First-principles data

Neutral Co_{Si} in CoRhSi2Sr2 [#115] (supercell of 24 atoms) was studied in r2SCAN+rVV10, where its density of states within about 0.4 eV of the Fermi level equals 0.583 states/eV per atom, its spin polarisation near the Fermi level equals -11.82 % and its largest spin moment on one atom equals 2.076 μB.

a BiOsSe(010) slab [#14] (film thickness 12.8 Å) was studied in r2SCAN meta-GGA, where its electron affinity equals 4.43 eV.

Within r2SCAN meta-GGA, an AlSb(001) slab [#136] (film thickness 10.9 Å) is found to have a surface energy of 0.54 J/m2.

NiAgAl2 [Fm-3m] was studied in HSE06 hybrid DFT, where its volume equals 13.9 Å³/atom.

Within r2SCAN meta-GGA, Al2CoHf [#63] is found to have a calculated band gap of 0.00 eV.

A neutral Ni vacancy in Pd4NiAlP [P4/mmm] (28-atom cell) was studied in DFT (PBEsol), where its density of states within about 0.4 eV of the Fermi level equals 0.271 states/eV per atom.

Within r2SCAN meta-GGA, Pd3Pt4 [#71] is found to have a density of states within about 0.2 eV of the Fermi level of 1.836 states/eV per atom.

Mo_{Mg} in cubic GeMg2 (1 out of 32) was studied in N12 (remark: doubtful), where its net spin moment of the cell equals 0.222 μB and its largest spin moment on one atom equals 0.253 μB.

The (001) surface of ferberite (FeO4W) [#13] (film thickness 4.9 Å) was studied in r2SCAN+rVV10, where its net magnetic moment equals 0.67 μB/atom.

Ag2LaMg [#194] was studied in mBEEF, where its density of states within about 0.4 eV of the Fermi level equals 0.703 states/eV per atom.

Ir_{Al} in AlAs (1 out of 27) was studied in AM05 (remark: doubtful), where its net spin moment of the cell equals 0.247 μB and its largest spin moment on one atom equals 0.089 μB.

Within r2SCAN meta-GGA, neutral Vac_{Al} (site 3 of 4) in ordered Sc0.25In0.25Al0.5N [#156] (supercell of 48 atoms) is found to have a mean outward shift of the defect site's first shell of neighbours of 0.350 Å and a largest shift of a host atom of 0.409 Å.

Within GFN1-xTB (tight binding), Ge2Si [#8] is found to have a calculated widest gap near the Fermi level of 0.230 eV and a calculated gap between filled and empty levels of 0.230 eV.

an AuGa3Rh(110) slab [#12] (film thickness 4.4 Å) was studied in DFT (PBEsol) (remark: doubtful: the cells may differ in a second way, such as a distortion that only some of them made, so their differences needn't come from the stated change), where its surface energy equals 0.97 J/m2.

scheelite O4SrW was studied in r2SCAN meta-GGA, where its volume equals 14.7 Å³/atom.

Within DFT (PBEsol), a B4Mn3(100) slab [#71] (film thickness 4.4 Å) (remark: doubtful) is found to have a surface energy of 3.55 J/m2.